Simulation summary

Compound  Symmetry  Theory  Result
Fr2As2P  Fmmm, No. 69  r²SCAN+rVV10  average Fr Bader charge 0.75 e; average As Bader charge -0.44 e; average P Bader charge -0.62 e
KAc2TaO6  C2/m  r²SCAN  average K Bader charge 0.85 e; average Ac Bader charge 2.28 e; average Ta Bader charge 2.84 e; average O Bader charge -1.38 e
ZnIn3  P4/mmm  r²SCAN  average Zn Bader charge -0.09 e; average In Bader charge 0.03 e
Ba4Pt3Ge  Pmm2, No. 25  r²SCAN  average Ba Bader charge 1.21 e; average Pt Bader charge -1.34 e; average Ge Bader charge -0.81 e
SrCaPb  Pnma, No. 62  r²SCAN  average Sr Bader charge 1.31 e; average Ca Bader charge 1.29 e; average Pb Bader charge -2.61 e
CoNi  P-6m2  r²SCAN  average Co Bader charge 0.10 e; average Ni Bader charge -0.10 e
KCr2F12  P-1, No. 2  r²SCAN+U+rVV10  average K Bader charge 0.93 e; average Cr Bader charge 2.54 e; average F Bader charge -0.50 e
MgRh4ZnAl2  P4/mmm, No. 123  r²SCAN  average Mg Bader charge 1.61 e; average Rh Bader charge -1.49 e; average Zn Bader charge 0.46 e; average Al Bader charge 1.94 e